Computed values

Task: estimate the LDA result for a slab cut parallel to the (001) plane of HfCoAl2 (about 13 Å thick (on the ordered crystal's own axes), with Sn for the outermost Al).
Answer: electronic density of states near the Fermi level (within about 0.2 eV) 0.723 states/eV per atom

Q: What does vdW-DF3-opt1 give for PtPd3Au2 (P4/mmm)?
A: The electronic density of states near the Fermi level (within about 0.2 eV) is 1.281 states/eV per atom.

Q: What does HSEsol+SOC give for the (101) surface plane of Ca2Ag (I4/mcm) (12.2 Å film) (remark: doubtful)?
A: The electronic density of states near the Fermi level (within about 0.2 eV) is 0.655 states/eV per atom.

Task: estimate the HSE06 result for the (110) surface plane of Ru2Pt2NiAl5 (P4/mmm) (6.4 Å film) (remark: doubtful).
Answer: electronic density of states near the Fermi level (within about 0.2 eV) 0.248 states/eV per atom

Q: What does GGA-PBEsol give for the (111) surface plane of Sc6Si2C (Fm-3m) (20.0 Å film)?
A: The electronic density of states near the Fermi level (within about 0.2 eV) is 1.046 states/eV per atom.

Q: What does GGA-PBEsol give for the (110) surface plane of Ag5Ga4 (I4/mmm) (21.0 Å film)?
A: The electronic density of states near the Fermi level (within about 0.2 eV) is 0.312 states/eV per atom.

Q: What does r2SCAN+D4 give for the (100) surface plane of CaAl4 (I4/mmm) (6.4 Å film)?
A: The electronic density of states near the Fermi level (within about 0.2 eV) is 0.477 states/eV per atom.

Q: What does SG4 give for the (100) surface plane of Pd8Al2Sb (C2/m) (13.2 Å film)?
A: The electronic density of states near the Fermi level (within about 0.2 eV) is 0.415 states/eV per atom.

Q: What does GGA-PBEsol give for the (010) surface plane of MgPdGa (Pnma) (6.3 Å film) (remark: doubtful)?
A: The electronic density of states near the Fermi level (within about 0.2 eV) is 0.411 states/eV per atom.

Q: What does GGA-PBEsol give for the (101) surface of Pt4Ag (I4/m) (9.9 Å film)?
A: The electronic density of states near the Fermi level (within about 0.2 eV) is 1.551 states/eV per atom.

Task: estimate the GGA-PBEsol result for the (11-20) surface of V2Mn3CoSi2 (R3m) (9.9 Å film) (remark: doubtful).
Answer: electronic density of states near the Fermi level (within about 0.2 eV) 0.678 states/eV per atom, spin polarization near E_F -28.71 % and largest single-site spin moment (m_max) 1.836 μ_B

Task: estimate the WC result for a slab cut parallel to the (10-10) plane of YZn2Ga (about 7 Å thick (on the ordered crystal's own axes), with La for the outermost Y).
Answer: electronic density of states near the Fermi level (within about 0.2 eV) 0.529 states/eV per atom

Task: estimate the r²SCAN result for the (001) surface of UWC2 (Pnma) (11.0 Å film).
Answer: electronic density of states near the Fermi level (within about 0.2 eV) 1.003 states/eV per atom

Q: What does GGA-PBEsol give for the (10-10) surface plane of PdAu3Cu2In3 (P-62m) (19.8 Å film) (remark: doubtful)?
A: The electronic density of states near the Fermi level (within about 0.2 eV) is 0.359 states/eV per atom.

Q: What does WC give for the (010) surface plane of alpha-RhBi2 (3.4 Å film)?
A: The electronic density of states near the Fermi level (within about 0.2 eV) is 0.891 states/eV per atom.

Q: What does r²SCAN give for the (100) surface of Ti2Pt2In (P4/mbm) (11.0 Å film)?
A: The electronic density of states near the Fermi level (within about 0.2 eV) is 0.898 states/eV per atom.

Q: What does r²SCAN give for a slab cut parallel to the (010) plane of FePd5 (about 11 Å thick)?
A: The electronic density of states near the Fermi level (within about 0.2 eV) is 0.756 states/eV per atom, the spin polarization near E_F is -47.91 % and the largest single-site spin moment (m_max) is 3.620 μ_B.

Q: What does GGA-PBEsol give for HfTiSi (P-62m)?
A: The electronic density of states near the Fermi level (within about 0.2 eV) is 0.512 states/eV per atom, the Hill-averaged shear modulus G_H is 94.00 GPa, the polycrystalline Young's modulus (Hill) is 234.0 GPa, the elastic stiffness constant C11 is 281.4 GPa, the elastic stiffness constant C12 is 80.29 GPa and the elastic stiffness constant C13 is 112.4 GPa.

Task: estimate the GGA-PBEsol result for the (11-20) surface plane of MgInVCl6 (P312) (12.6 Å film).
Answer: electronic density of states near the Fermi level (within about 0.2 eV) 0.555 states/eV per atom and spin polarization near E_F 100 %

Q: What does HSE06 give for the (001) surface plane of Au2Cu (I4/mmm) (5.5 Å film)?
A: The electronic density of states near the Fermi level (within about 0.2 eV) is 0.250 states/eV per atom.

Task: estimate the HSE06 result for the (110) surface of Mg3Gd (Fm-3m) (7.7 Å film) (remark: not the ground state; doubtful).
Answer: electronic density of states near the Fermi level (within about 0.2 eV) 0.549 states/eV per atom

Q: What does r2SCAN+rVV10 give for the (100) surface plane of Fe2Co3Ni4 (C2/m) (10.0 Å film)?
A: The electronic density of states near the Fermi level (within about 0.2 eV) is 0.715 states/eV per atom, the spin polarization near E_F is -62.56 % and the largest single-site spin moment (m_max) is 3.063 μ_B.

Task: estimate the MVS result for the (010) surface of La6C2N (C2/m) (7.3 Å film).
Answer: electronic density of states near the Fermi level (within about 0.2 eV) 0.791 states/eV per atom

Q: What does GGA-PBEsol give for a two-dimensional crystal of RhMn3Te8 (R-3m) (1 layer)?
A: The electronic density of states near the Fermi level (within about 0.2 eV) is 0.337 states/eV per atom and the largest single-site spin moment (m_max) is 3.518 μ_B.

Task: estimate the r²SCAN result for the (001) surface plane of Ca2Ir2GaAl (C2/c) (4.2 Å film) (remark: doubtful).
Answer: electronic density of states near the Fermi level (within about 0.2 eV) 0.394 states/eV per atom

Task: estimate the GGA-PBEsol result for the (100) surface plane of WRuNi2 (I4/mmm) (7.3 Å film).
Answer: electronic density of states near the Fermi level (within about 0.2 eV) 1.073 states/eV per atom

Task: estimate the WC result for the (100) surface plane of NiSi2P3 (Imm2) (3.5 Å film) (remark: doubtful).
Answer: electronic density of states near the Fermi level (within about 0.2 eV) 0.458 states/eV per atom

Task: estimate the GGA-PBEsol result for the (10-11) surface plane of Mn2Fe2Co (R-3m) (6.3 Å film) (remark: doubtful).
Answer: electronic density of states near the Fermi level (within about 0.2 eV) 1.394 states/eV per atom, spin polarization near E_F -4.81 % and largest single-site spin moment (m_max) 2.595 μ_B

Task: estimate the r²SCAN result for La2NiCuGe2 (P-6m2).
Answer: electronic density of states near the Fermi level (within about 0.2 eV) 0.554 states/eV per atom

Q: What does GGA-PBEsol give for the (110) surface plane of Cr4Al (I4/m) (4.5 Å film) (remark: doubtful)?
A: The electronic density of states near the Fermi level (within about 0.2 eV) is 0.858 states/eV per atom, the spin polarization near E_F is -22.52 % and the largest single-site spin moment (m_max) is 1.161 μ_B.

Task: estimate the HSE06 result for the (010) surface plane of In4GaTe5 (Immm) (12.3 Å film) (remark: doubtful).
Answer: electronic density of states near the Fermi level (within about 0.2 eV) 0.270 states/eV per atom

Task: estimate the LDA result for the (10-10) surface plane of In3Se (R-3m) (6.8 Å film).
Answer: electronic density of states near the Fermi level (within about 0.2 eV) 0.349 states/eV per atom